| compound | space group | system | theory | remark | surface energy [J/m²] |
|---|---|---|---|---|---|
| Y-Ag-Zn compound Y<sub>3</sub>AgZn<sub>2</sub> | P4/mmm | (110)-oriented surface, film 10.0 angstroms in thickness | WC | doubtful: it includes the strain energy of another functional's geometry | 1.35 |
| Y3RuAl3Sn2 | P-62m | (10-10) surface, 6.2 Å film | PET-MAD-S 1.6 (machine-learned potential) | - | 1.27 |
| potassium chromium sulfide KCrS<sub>2</sub> | P-3m1 | (11-20)-oriented surface, film 7.2 angstroms in thickness | GGA-PBEsol | - | 0.64 |
| BiSb<sub>3</sub>Te<sub>6</sub> | P2<sub>1</sub>/m | (010)-oriented surface, film 8.5 angstroms in thickness | GGA-PBEsol | - | 0.28 |